Computed values

Within r2SCAN, Ag$_{6}$ZnGa in P$\bar{6}$m2 (under 6 GPa) is found to have a lattice constant a of 5.640 Å, a lattice constant c of 4.606 Å, a density of 10.24 g/cm³, a mean distance to the nearest neighbour of 2.796 Å, a shortest distance from Zn to its first shell of neighbours of 2.809 Å and a longest distance from Zn to its first shell of neighbours of 2.820 Å.

Ti$_{3}$VO$_{8}$ in Immm (-1.5% equibiaxial strain in (100)) was studied in r2SCAN, where its longest distance from O to its first shell of neighbours equals 1.986 Å and its strain normal to the (100) plane equals 1.197 %.